Calculated properties

Task: estimate the DFT (r2SCAN) result for Hf₆PtBi₂(11-20) surface (P-62m).
Answer: surface energy 1.51 J/m²

Q: What does r2SCAN+rVV10 give for Bi₄GeSe₄ (P-3m1)?
A: The net moment is 0.00 μB per atom.